Simulation summary

[G₀W₀@r2SCAN] Mg2NF [I4_1/amd]: calculated direct–fundamental quasiparticle gap difference (G₀W₀, electron–hole interaction neglected) = 0.10 eV
[G₀W₀@r2SCAN] ReO2F3 [Cmce]: calculated direct–fundamental quasiparticle gap difference (G₀W₀, electron–hole interaction neglected) = 0.00 eV
[G₀W₀@r2SCAN] NaLuO2 [R-3m]: calculated direct–fundamental quasiparticle gap difference (G₀W₀, electron–hole interaction neglected) = 0.00 eV
[G₀W₀@r2SCAN] Cd4SeS3 [P-43m]: calculated direct–fundamental quasiparticle gap difference (G₀W₀, electron–hole interaction neglected) = 0.00 eV
[G₀W₀@r2SCAN] thortveitite-type In2Ge2O7 [C2/m]: calculated direct–fundamental quasiparticle gap difference (G₀W₀, electron–hole interaction neglected) = 0.00 eV
[G₀W₀@r2SCAN] MgZnSe2 [Pmn2_1]: calculated direct–fundamental quasiparticle gap difference (G₀W₀, electron–hole interaction neglected) = 0.00 eV
[G₀W₀@r2SCAN] Sc3GaO6 [R-3]: calculated direct–fundamental quasiparticle gap difference (G₀W₀, electron–hole interaction neglected) = 0.08 eV
[G₀W₀@r2SCAN] orthorhombic Ba2In2O5: calculated direct–fundamental quasiparticle gap difference (G₀W₀, electron–hole interaction neglected) = 0.00 eV
[G₀W₀@r2SCAN] ZnSnC8O8N12H20Cl4 [P-1]: calculated direct–fundamental quasiparticle gap difference (G₀W₀, electron–hole interaction neglected) = 0.00 eV
[G₀W₀@r2SCAN] zabuyelite (Li2CO3): calculated direct–fundamental quasiparticle gap difference (G₀W₀, electron–hole interaction neglected) = 0.15 eV
[G₀W₀@r2SCAN] inverse spinel MgIn2O4 [Imma]: calculated direct–fundamental quasiparticle gap difference (G₀W₀, electron–hole interaction neglected) = 0.00 eV
[G₀W₀@r2SCAN] Te2SeO7 [Pmn2_1]: calculated direct–fundamental quasiparticle gap difference (G₀W₀, electron–hole interaction neglected) = 0.10 eV
[G₀W₀@r2SCAN] Ga4SnO8 [C2/m]: calculated direct–fundamental quasiparticle gap difference (G₀W₀, electron–hole interaction neglected) = 0.05 eV
[G₀W₀@r2SCAN] ScInS3 [Cmc2_1]: calculated direct–fundamental quasiparticle gap difference (G₀W₀, electron–hole interaction neglected) = 0.10 eV
[G₀W₀@r2SCAN] ZrGe2O6 [C2/c]: calculated direct–fundamental quasiparticle gap difference (G₀W₀, electron–hole interaction neglected) = 0.00 eV
[G₀W₀@r2SCAN] HfF4 [C2/c]: calculated direct–fundamental quasiparticle gap difference (G₀W₀, electron–hole interaction neglected) = 0.11 eV